First-principles data

At the r2SCAN level, Zr6PtIn2 [P-62m] shows a DOS at E<sub>F</sub> with SOC of 0.86 per eV per atom.
According to r2SCAN, Pd8Bi2P [Immm] has a DOS at E<sub>F</sub> with SOC of 0.38 per eV per atom.